gas-phase reaction MoMe6 → MoMe5 + Me
functional: a collision-limit estimate on PBE0-D3(BJ)
remark: not checked against measurements
log10 of the upper limit to the high-pressure-limit rate constant (s⁻¹) at 200 °C: 10.0
log10 of the upper limit to the high-pressure-limit rate constant (s⁻¹) at 300 °C: 11.7
log10 of the upper limit to the high-pressure-limit rate constant (s⁻¹) at 400 °C: 12.9

alpha-Al$_{2}$O$_{3}$ (#167), $\mathrm{Co_{i}}$ defect, net spin moment: 0 μB for charge -1, 1 μB for charge -2
functional: r2SCAN
remark: a lower electronic state was found; one vibration describes it poorly; one charge would lose its carrier to a band; from an extrapolated curve; such values missed their lab check
dimensionless Huang–Rhys coupling constant S for the defect relaxing in charge state -2 from its charge -1 geometry: 52